Computed values

Task: estimate the optB86b-vdW on r²SCAN geometries result for dissolved Rh in Re (space group P63/mmc) (remark: the same calculation in r2SCAN missed its lab check on differences between solutes).
Answer: equilibrium activation energy of diffusion by vacancies, from its most stable site 5.32 eV

Q: What does r²SCAN give for dissolved Ni in Os (space group P6₃/mmc, hexagonal) (remark: this method missed its lab check on differences between solutes)?
A: The equilibrium activation energy of diffusion by vacancies, from its most stable site is 5.87 eV.

Q: What does optB86b-vdW on r²SCAN geometries give for dissolved Sn in Zr (space group P6₃/mmc, hexagonal) (remark: the same calculation in r2SCAN missed its lab check on differences between solutes)?
A: The equilibrium activation energy of diffusion by vacancies, from its most stable site is 2.96 eV.

Q: What does optB86b-vdW on r²SCAN geometries give for dissolved La in Al (space group Fm-3m) (remark: the same calculation in r2SCAN missed its lab check on differences between solutes)?
A: The equilibrium activation energy of diffusion by vacancies, from its most stable site is 0.50 eV.